DFT results

According to MACE-MPA-0+D3(BJ) (machine-learned potential), CsLiCu2Br4 (I222) has a formation energy of -1.13 eV per atom. According to PET-OMat-S (machine-learned potential), Mo2TiZrGe2 (Pmn21) has a formation energy of -0.52 eV per atom.